[r2SCAN+U] orthorhombic PbMnO(BO3) (No. 62): elastic constant (C11) = 58.4 GPa, elastic constant (C12) = 36.3 GPa, elastic constant (C13) = 72.2 GPa, elastic constant (C22) = 167 GPa, elastic constant (C23) = 75.2 GPa, elastic constant (C33) = 137 GPa
[r2SCAN+U] TiTa3(PO4)6 (P1): elastic constant (C45) = 0.6 GPa, elastic constant (C46) = 2.2 GPa, elastic constant (C56) = 9.4 GPa
[r²SCAN] Au2Ga3Al (P-4m2): elastic constant (C11) = 130 GPa, elastic constant (C12) = 65.4 GPa, elastic constant (C13) = 84.3 GPa, elastic constant (C33) = 116 GPa, elastic constant (C44) = 33.0 GPa, elastic constant (C66) = 15.3 GPa
[r²SCAN] tetragonal Au7InAl2 (No. 139): elastic constant (C11) = 159 GPa, elastic constant (C12) = 92.4 GPa, elastic constant (C13) = 105 GPa, elastic constant (C33) = 181 GPa, elastic constant (C44) = 35.1 GPa, elastic constant (C66) = 6.5 GPa
[r²SCAN] orthorhombic cobalt hydrogencyanamide (No. 58): elastic constant (C11) = 57.0 GPa, elastic constant (C12) = 39.1 GPa, elastic constant (C13) = 11.3 GPa, elastic constant (C22) = 67.2 GPa, elastic constant (C23) = 10.9 GPa, elastic constant (C33) = 70.7 GPa
[r2SCAN+rVV10] triclinic MgAl2Te3Se (No. 1): elastic constant (C11) = 49.2 GPa, elastic constant (C12) = 21.7 GPa, elastic constant (C13) = 29.0 GPa, elastic constant (C22) = 48.2 GPa, elastic constant (C23) = 28.7 GPa, elastic constant (C33) = 47.7 GPa
[r²SCAN] MnSc2S4 (C2/m): elastic constant (C44) = 44.4 GPa, elastic constant (C55) = 43.4 GPa, elastic constant (C66) = 23.2 GPa, elastic constant (C15) = -0.5 GPa, elastic constant (C25) = -0.2 GPa, elastic constant (C35) = -2.5 GPa
[r²SCAN] BaPtSn (C2/m): elastic constant (C46) = 5.8 GPa
[r2SCAN+rVV10] monoclinic Sn5Te7 (No. 12): elastic constant (C11) = 42.7 GPa, elastic constant (C12) = 28.7 GPa, elastic constant (C13) = 20.6 GPa, elastic constant (C22) = 66.5 GPa, elastic constant (C23) = 22.6 GPa, elastic constant (C33) = 38.8 GPa
[r²SCAN] triclinic AsP2O7 (No. 1): elastic constant (C24) = -9.2 GPa, elastic constant (C25) = -8.9 GPa, elastic constant (C26) = 5.8 GPa, elastic constant (C34) = -10.7 GPa, elastic constant (C35) = -5.1 GPa, elastic constant (C36) = 16.7 GPa
[r²SCAN] orthorhombic La2Pt3Au4 (No. 69) (remark: elastically unstable): elastic constant (C44) = 40.3 GPa, elastic constant (C55) = -9.2 GPa, elastic constant (C66) = 51.3 GPa
[r²SCAN] tetragonal Ba2AgZn3Sn4 (No. 115): elastic constant (C11) = 76.8 GPa, elastic constant (C12) = 35.5 GPa, elastic constant (C13) = 38.5 GPa, elastic constant (C33) = 83.2 GPa, elastic constant (C44) = 26.8 GPa, elastic constant (C66) = 28.8 GPa
[r2SCAN+rVV10] triclinic C18H32N4O4 (No. 2): elastic constant (C24) = -1.2 GPa, elastic constant (C25) = -2.6 GPa, elastic constant (C26) = 3.3 GPa, elastic constant (C34) = 2.4 GPa, elastic constant (C35) = -3.7 GPa, elastic constant (C36) = -0.5 GPa
[r²SCAN] monoclinic Cu5Au (No. 8): elastic constant (C44) = 55.5 GPa, elastic constant (C55) = 55.8 GPa, elastic constant (C66) = 52.2 GPa, elastic constant (C15) = -33.8 GPa, elastic constant (C25) = 15.3 GPa, elastic constant (C35) = 13.1 GPa
[r²SCAN] BaCa2CuF8 (P-1): elastic constant (C24) = -21.1 GPa, elastic constant (C25) = 0.5 GPa, elastic constant (C26) = -1.1 GPa, elastic constant (C34) = -14.0 GPa, elastic constant (C35) = 6.1 GPa, elastic constant (C36) = 5.5 GPa
[r²SCAN] orthorhombic Y6Rh5Zn (No. 71): elastic constant (C44) = 36.8 GPa, elastic constant (C55) = 40.4 GPa, elastic constant (C66) = 37.3 GPa
[r2SCAN+U] monoclinic CaCr3O(PO4)3 (No. 11): elastic constant (C44) = 41.7 GPa, elastic constant (C55) = 51.4 GPa, elastic constant (C66) = 65.4 GPa, elastic constant (C15) = -8.9 GPa, elastic constant (C25) = -4.4 GPa, elastic constant (C35) = -1.1 GPa
[r²SCAN] orthorhombic Y2Zn3 (No. 63): elastic constant (C44) = 51.9 GPa, elastic constant (C55) = 48.5 GPa, elastic constant (C66) = 34.6 GPa
[r2SCAN+rVV10] orthorhombic oxalic acid (No. 61): elastic constant (C11) = 40.7 GPa, elastic constant (C12) = 19.0 GPa, elastic constant (C13) = 16.3 GPa, elastic constant (C22) = 49.1 GPa, elastic constant (C23) = 9.6 GPa, elastic constant (C33) = 35.8 GPa
[r2SCAN+rVV10] monoclinic MgCdSe2 (No. 8): elastic constant (C44) = 14.4 GPa, elastic constant (C55) = 17.6 GPa, elastic constant (C66) = 13.6 GPa, elastic constant (C15) = 5.0 GPa, elastic constant (C25) = -2.4 GPa, elastic constant (C35) = -1.1 GPa
[r2SCAN+rVV10] monoclinic C6H6NO6P (No. 4): elastic constant (C11) = 24.6 GPa, elastic constant (C12) = 12.3 GPa, elastic constant (C13) = 12.9 GPa, elastic constant (C22) = 31.0 GPa, elastic constant (C23) = 13.4 GPa, elastic constant (C33) = 20.8 GPa
[r²SCAN] monoclinic Y2Mg3Cu4 (No. 12): elastic constant (C11) = 74.4 GPa, elastic constant (C12) = 59.9 GPa, elastic constant (C13) = 50.9 GPa, elastic constant (C22) = 94.3 GPa, elastic constant (C23) = 61.4 GPa, elastic constant (C33) = 103 GPa
[r²SCAN] triclinic AgCuPd2F8 (No. 2): elastic constant (C24) = -17.4 GPa, elastic constant (C25) = 4.3 GPa, elastic constant (C26) = -6.0 GPa, elastic constant (C34) = -17.3 GPa, elastic constant (C35) = -7.3 GPa, elastic constant (C36) = 0.8 GPa
[r²SCAN] monoclinic scandium(III) selenide (No. 15): elastic constant (C11) = 83.3 GPa, elastic constant (C12) = 27.6 GPa, elastic constant (C13) = 29.0 GPa, elastic constant (C22) = 111 GPa, elastic constant (C23) = 39.4 GPa, elastic constant (C33) = 114 GPa